RhSiY in Pnma
functional: r²SCAN
volume per atom: 18.0 Å³/atom

Cu₂PbS₄Si in Pmn2₁, spin polarisation off
functional: r²SCAN+rVV10
volume per atom: 20.2 Å³/atom